{"formula": "4H-carborundum", "case": "B on the C site neighboring vanadium on the Si site, 4H polytype, charge -1, spin 1/2, on the quasi-cubic site of C and the quasi-cubic site of Si, about Cs symmetry, nucleus: V with 3 C at 1.97 to 1.98 Å and 1 B at 2.00 Å, part of the defect and with the most spin", "xc": "r2SCAN on HSE06 geometries", "remark": "transition-metal guests' couplings missed their lab check; a mean over unlike nuclei or directions; sensitive to the k-mesh; the orbital term is left out, and may be large", "isotropic ⁵¹V hyperfine coupling constant [MHz]": -2.54, "vanadium-51 axial hyperfine parameter b (with A∥ = a + 2b) [MHz]": -74.5}